Calculated properties

With DFT-PBE, we obtain for copper peroxide [Fd-3m, #227] a density of electronic states g(E) within roughly 0.4 eV on either side of the Fermi level of 0.774 states/eV per atom, a spin polarisation of the electronic states near the Fermi level of 61.25 % and a maximum site-projected spin moment of 0.316 μB.
Calculations on V5B2Si [I4/mcm, #140] (+2% biaxial strain parallel to (001), zero out-of-plane strain) with PET-OMat-S (machine-learned potential) yield a strain-induced change in total energy of 14.77 meV/atom and an avg. in-plane stress (+ = tension) of 10.12 GPa.
With PET-OMat-S (machine-learned potential), we obtain for Ni3Pd2IrFe2 [Pmm2, #25] a lowest zone-center optical phonon frequency (negative if imaginary) of 111.6 cm^-1.
Calculations on In2Co2AgAu [P-6m2, #187] with DFT-PBE (remark: not the ground state) yield a calculated band gap Eg of 0.00 eV.
Calculations on WTaO4 [Pmn2_1, #31] with DFT-PBE yield an E_f of -2.20 eV per atom.
Calculations on AsTaF8 [Cmmm, #65] (at p = 1.5 GPa) with MACE-MPA-0+D3(BJ) (machine-learned potential) yield a V/N of 14.8 A^3/atom.
Calculations on VNbO4 [Pmn2_1, #31] (+0.75% axial strain in the [010] direction) with DFT-PBEsol yield a V/N of 10.9 A^3/atom.
Calculations on hexagonal sodium antimonide ((0001)-plane biaxial strain: +1.5%) with GW (G₀W₀@PBE) yield a calculated minimum direct energy gap of 0.987 eV. When unstrained Na3Sb (α, P63/mmc) is measured, the band gap is 1.1 eV.
Calculations on BiCdO2Cl [P2_1/m, #11] (-0.5% axial strain in the [001] direction) with PBE+D3(BJ) (remark: doubtful) yield a reciprocal of the direction-averaged inverse hole effective mass of 2.207 m0.
Calculations on ordered Si0.25Ge0.75 [P-4m2, #115] with r2SCAN+rVV10 yield a bulk modulus B0 of 80 GPa.
Calculations on KScTi2O6 [Amm2] with DFT-r2SCAN yield a calculated band gap Eg of 2.88 eV.
Calculations on ordered Ga0.125Al0.875N [Cm, #8] with DFT-PBEsol yield a unit-cell edge length a of 11.39 Å, a length of lattice vector b of 3.122 Å, a length of lattice vector c of 10.81 Å, a D_calc of 3.638 g cm⁻³, an avg. NN distance rNN of 1.894 Å and a lattice angle β of the conventional cell of 118.3 degrees.
Calculations on Ba2SnPbO6 [P4/mmm] (at 2.5 GPa) with DFT-HSE06 yield a calculated minimum direct energy gap of 1.361 eV.
Calculations on B3 magnesium selenide with DFT-PBEsol yield a total energy with respect to the NaCl-type structure of 49.86 meV/atom.
Calculations on TiTaHf2O8 [Pmm2, #25] with DFT (LDA) (remark: doubtful) yield a density of electronic states g(E) within roughly 0.4 eV on either side of the Fermi level of 0.308 states/eV per atom and a spin polarisation of the electronic states near the Fermi level of 48.95 %.
Calculations on NbPb2ScO6 [Amm2, #38] ((100)-plane biaxial strain: -4.5%) with MACE-MPA-0 (machine-learned potential) yield a V/N of 13.7 A^3/atom.